Calculated properties

PBEsol run on α-cristobalite SiO2(101) surface with 4.9 single silanol groups per nm², band of the Si-O stretch of O bonded to Hf and Si (mixed with the Hf-O stretch of O bonded to Hf and Si; one mode per cell) at the reacting site before the step O-Hf(NEtMe)(OH)2* + H2O → O-Hf(OH)3* + HNEtMe (earlier: Hf(NEtMe)4 binds at O-H and loses NEtMe as HNEtMe, then H2O replaces the grafted group's NEtMe with OH, releasing HNEtMe (twice)), lateral cell size 1.6 nm² (remark: such values missed their lab check in r2SCAN+rVV10) finished: harmonic vibrational wavenumber ν̃ = 1027 cm⁻¹
r2SCAN+rVV10 run on otherwise H-covered Si(110), band of the symmetric C-H stretch of CH3 bonded to Si (one mode per cell) at the reacting site after the step SiH3CH3(g) → SiH2CH3* + H* (at two bonded surface atoms (bare Ge and bare Ge)), 1.3 nm² cell (remark: the product may have lower forms) finished: harmonic vibrational wavenumber ν̃ = 3015 cm⁻¹, anharmonic wavenumber estimated from a Morse potential = 2887 cm⁻¹, vibrational wavenumber in the harmonic approximation with hydrogen exchanged for deuterium = 2164 cm⁻¹
r2SCAN+rVV10 run on m-HfO2(001), aminated, with bridging NH2 and bridging OH densities of 3.8 and 3.8 per nm² respectively, band of the O-H stretch of hydrogen-bonded OH bonded to two Hf (the higher in wavenumber of 2 such; one mode per cell) at the reacting site after the step N-H* + HfCl4 → N-HfCl3* + HCl, lateral cell size 1.1 nm² (remark: such values missed their lab check in r2SCAN+rVV10; the product may have lower forms) finished: harmonic vibrational wavenumber ν̃ = 2948 cm⁻¹, vibrational wavenumber in the harmonic approximation with hydrogen exchanged for deuterium = 2152 cm⁻¹
PBEsol run on amorphous InGaZnO4 with 6.9 OH per nm², band of the antisymmetric Si-Cl stretch of Cl bonded to Si (2 modes per cell) at the reacting site after the step O-H* + O-Si(SiCl3)Cl2* → (O)2Si(SiCl3)Cl* + HCl (earlier: Si2Cl6 binds at O-H and loses Cl as HCl; SiCl3 = trichlorosilyl), 1.2 nm² cell (remark: such values missed their lab check in r2SCAN+rVV10; one small patch, and a learned potential made the glass; another conformer than in r2SCAN+rVV10; the product may have lower forms) finished: intensity-weighted average harmonic wavenumber = 563 cm⁻¹
HSE06-D3(BJ) run on β-Si3N4(0001) with OH and NH coverages of 6.0 and 6.0 nm⁻², band of the O-H stretch of hydrogen-bonded OH bonded to Si (one mode per cell) at the reacting site after the step O-H* + HfCl4 → O-HfCl3* + HCl, lateral cell size 1.5 nm² (remark: such values missed their lab check in r2SCAN+rVV10; the product may have lower forms) finished: harmonic vibrational wavenumber ν̃ = 3746 cm⁻¹